Simulation summary

Q: What does r2SCAN give for an In atom (bonded to 6 O; 3.59 Å from the defect) at interstitial H (charge -1; as H on metal; nearest metals Zn at 1.8 Å, In at 1.9 Å, Ga at 2.6 Å, Zn at 2.7 Å and Ga at 3.4 Å) in underdense amorphous InGaZnO<sub>4</sub> of density 5.53 g/cm³ (remark: not checked against measurements; a learned potential made the glass; usually not the lowest form at this charge; without the cell's charged background, about 0.2 eV higher per unit of positive charge; with the core hole its sign may differ)?
A: The initial-state chemical shift of the In 1s binding energy from its mean in the defect-free film is 0.13 eV and the initial-state In 1s core-level binding energy shift relative to the same atom in the defect-free structure is 0.18 eV.